Simulation summary

| compound | symmetry | case | method | remark | result |
|---|---|---|---|---|---|
| Co3NiCu2 | P4mm | - | revTPSS | - | magnetization M 0.95 μB/atom |
| strontium manganese chloride SrMnCl<sub>4</sub> | P2/m, #10 | collinear up-up-down state | WC | - | maximum atom-resolved spin moment 4.383 μB; energy difference ΔE with respect to the FM-initialised solution -0.442 meV per Mn atom |
| GeLi<sub>2</sub>MgS<sub>4</sub> | I-4, #82 | - | mBEEF | - | calculated smallest direct gap 3.612 eV |
| Hf3Ta2RuN6 | P3m1 | - | SevenNet-l3i5 (machine-learned potential) | - | heat of formation -1.11 eV/atom |
| ordered Ta<sub>0.5</sub>Nb<sub>0.5</sub>C | P-3m1, #164 | 8 GPa | rSCAN | doubtful | N(E) within ~0.2 eV of E<sub>F</sub> 0.451 states/eV per atom |
| barium bismuth tantalum oxide Ba<sub>2</sub>BiTaO<sub>6</sub> | C2/m, #12 | [001] axis strained by +1.5%, remaining dimensions unchanged | r2SCAN meta-GGA | - | threshold energy for strong absorption (10 per micrometer) 3.651 eV; reflectance at 589 nm 16.78 %; refractive index at a wavelength of 589 nm 2.387; imaginary refractive index (589 nm) 0.000; refractive index at a wavelength of 193 nm 1.840; imaginary refractive index (193 nm) 1.490 |
| hafnium selenide HfSe<sub>3</sub> | P2<sub>1</sub>/m, #11 | ε_[010] = +0.75%, uniaxial | HSE06+D3 | - | calculated smallest direct gap 1.421 eV; E(ε) − E(0) 0.505 meV per atom; uniaxial stress (tension positive) 0.963 GPa |
| BrPPbSr | R3m, #160 | ε_[1-100] = +1.5%, uniaxial | HSE06 hybrid DFT | - | calculated smallest direct gap 1.959 eV |